Task: estimate the r2SCAN+rVV10 shifted to the HSE06 gap result for the rubidium lithium zirconium bromide RbLiZrBr6 in #163.
Answer: direct absorption edge (α = 1 μm⁻¹) 4.12 eV, computed absorption onset relative to the band gap 0.02 eV, direct absorption edge (α = 10 μm⁻¹) 4.19 eV, linear absorption coefficient (direct transitions, 589 nm) 0.00 per μm and ideal solar cell efficiency for a 0.5 μm thick absorber with direct absorption only 0.0 %

Q: What does r2SCAN meta-GGA give for intermetallic YPd9Bi2 in #123?
A: The electric field gradient V_zz at Y is 1.79 ×10²¹ V/m², the η_Q(Y) is 0.00, the electric field gradient V_zz at Bi is 6.27 ×10²¹ V/m², the η_Q(Bi) is 0.00, the magnitude of e²qQ/h at the Bi site is 64.0 MHz and the maximum bismuth nuclear quadrupole resonance (NQR) frequency is 10.7 MHz.

Q: What does HSE06 hybrid DFT give for C4H9FNO3P in P212121?
A: The computed VBM–CBM gap is 7.43 eV.

Q: What does r2SCAN meta-GGA give for intermetallic VFe4 in #87?
A: The R at λ = 450 nm is 51 %, the R at λ = 550 nm is 54 %, the R at λ = 633 nm is 52 % and the R at λ = 650 nm is 52 %.

Task: estimate the r2SCAN meta-GGA result for Cs6U5O12(AsO4)4 in #2.
Answer: ΔH_f -2.54 eV/atom

Task: estimate the HSE06 hybrid DFT result for the strontium calcium platinum oxide Sr2CaPtO6 in #14.
Answer: computed minimum direct band gap 0.67 eV

Task: estimate the r2SCAN meta-GGA result for intermetallic Fe4NiRh in #12.
Answer: net magnetic moment μ 2.26 Bohr magnetons per atom

Task: estimate the r2SCAN meta-GGA result for the lithium terbium copper phosphide LiTbCu2P2 in #164.
Answer: real part of the dielectric function at 633 nm 8.7 and imaginary part of the relative permittivity at 633 nm 15

Q: What does r2SCAN meta-GGA give for intermetallic Ba3Ni4Ga4 in #217?
A: The Ni–Ga nearest-neighbor distance is 2.50 Å and the Ba–Ga nearest-neighbor distance is 3.18 Å.

Q: What does r2SCAN meta-GGA give for intermetallic CaLa3Co in #12?
A: The electric field gradient V_zz at Ca is 0.83 ×10²¹ V/m², the η_Q(Ca) is 0.07, the magnitude of e²qQ/h at the Ca site is 0.814 MHz, the maximum calcium nuclear quadrupole resonance (NQR) frequency is 0.174 MHz, the electric field gradient V_zz at Co is -10.4 ×10²¹ V/m² and the η_Q(Co) is 0.67.

Task: estimate the r2SCAN meta-GGA result for intermetallic TiIr6Al5 in #71.
Answer: λ_dip (reflectance) 530 nm and minimum reflectance of the dip 42 %

Q: What does r2SCAN+rVV10 shifted to the HSE06 gap give for Se in #154?
A: The ordinary index n_o at 589 nm (E ⊥ c) is 3.00 and the n_c(589 nm) is 3.95.
Experimentally, Se (trigonal, P3121) has a refractive index of 2.79 (single crystal, at 1060 nm, in the basal plane, 296 K) and a refractive index of 3.573 (single crystal, at 1150 nm, along c, 296 K).